Calculated properties

HSE06 run on ordered Ta2W0.5Mo0.5Ag in Amm2, #38 finished: computed bandgap = 0.00 eV
r2SCAN run on B3V2 in Cmcm, #63, +2% biaxial (001) strain at constant perpendicular cell length finished: lowest optical-branch frequency at the BZ center (negative for an imaginary mode) = 177.8 cm⁻¹